Compound; Symmetry; Method; Result
monoclinic Ba2BiNbO6; No. 12; DFT (PBEsol); "VRH shear modulus G 43.66 GPa; VRH Young's modulus 118.0 GPa; Poisson's ratio (Voigt–Reuss–Hill average) 0.351; speed of sound (longitudinal, polycrystalline) 5.141 km/s; polycrystalline transverse sound velocity 2.461 km/s"
In2GaTe3; I4/mmm; MACE-MPA-0 (machine-learned potential); "VRH shear modulus G 17.48 GPa; VRH Young's modulus 45.70 GPa; elastic stiffness c11 61.82 GPa; elastic stiffness c12 34.54 GPa; elastic stiffness c13 22.74 GPa; elastic stiffness c33 72.53 GPa"
orthorhombic YSc3Sb3Te; No. 38; PET-OMat-S (machine-learned potential); "VRH shear modulus G 32.79 GPa; VRH Young's modulus 83.75 GPa; Γ-point frequency of the computational cell's topmost phonon branch 215.1 cm-1; mixing energy relative to Sc4Sb3Te and Y4Sb3Te in the Cmmm structure 10.47 meV/atom; Poisson's ratio (Voigt–Reuss–Hill average) 0.277; speed of sound (longitudinal, polycrystalline) 4.365 km/s"
trigonal Ta5Ru7; No. 164; PET-OMat-S (machine-learned potential); "VRH shear modulus G 63.16 GPa; VRH Young's modulus 174.6 GPa; elastic stiffness c11 362.8 GPa; elastic stiffness c12 188.8 GPa; elastic stiffness c13 188.9 GPa; elastic stiffness c33 357.9 GPa"
monoclinic Ag2GeS3; No. 9; MACE-MPA-0 (machine-learned potential); "VRH shear modulus G 13.86 GPa; VRH Young's modulus 38.00 GPa; Poisson's ratio (Voigt–Reuss–Hill average) 0.370; speed of sound (longitudinal, polycrystalline) 3.804 km/s; polycrystalline transverse sound velocity 1.726 km/s; θD from elastic constants 204.1 K"
cubic ZrPtIn; No. 216; PET-OMat-S (machine-learned potential); "VRH shear modulus G 23.65 GPa; VRH Young's modulus 66.39 GPa; elastic stiffness c11 171.6 GPa; elastic stiffness c12 86.07 GPa; elastic stiffness c44 15.56 GPa; Poisson's ratio (Voigt–Reuss–Hill average) 0.403"
monoclinic Cu2ZnIn2Se4S; No. 8; MACE-MPA-0 (machine-learned potential); "VRH shear modulus G 20.89 GPa; VRH Young's modulus 55.60 GPa; Γ-point frequency of the computational cell's topmost phonon branch 280.8 cm-1; mixing energy relative to Cu2ZnIn2Se5 and Cu2ZnIn2S5 in the Cm structure 1.644 meV/atom; Poisson's ratio (Voigt–Reuss–Hill average) 0.331; speed of sound (longitudinal, polycrystalline) 3.967 km/s"
hexagonal CaCu2Al; No. 194; PET-OMAD-S (machine-learned potential); "VRH shear modulus G 30.37 GPa; VRH Young's modulus 76.50 GPa; elastic stiffness c11 148.5 GPa; elastic stiffness c12 49.52 GPa; elastic stiffness c13 18.89 GPa; elastic stiffness c33 61.50 GPa"